At the transition-state theory on rev-vdW-DF2//r²SCAN+rVV10 level, the reaction O-H* + Ir(acac)3 → O-Ir(acac)2* + Hacac (Ir(acac)3 = tris(acetylacetonato)iridium) at a full inhibitor layer of (dimethylamino)trimethylsilane (bound by SiMe3(NMe2) + H* → SiC3H9* + C2H7N; 2.8 per nm²), less one molecule per cell, on a-SiO₂ (4.1 OH/nm²) (1.45 nm² periodic slab, gas held at 10 Pa) (remark: not checked against measurements; from a constrained structure, not a true saddle; one patch of a glass that a learned potential made; the slab has a lower form; the top may be a constrained point on the way into the layer; with estimated vibrations) shows an Arrhenius activation energy of the surface reaction starting from the adsorbed state at 250 °C of 2.19 eV, a common logarithm of the forward reaction rate coefficient (per second, from the adsorbed state) at 250 °C of -10.6, a log10 of the back-reaction rate constant in s⁻¹ at 250 °C of 5.1 and a log10 γ (γ = reaction probability per collision) at 250 °C of -24.0.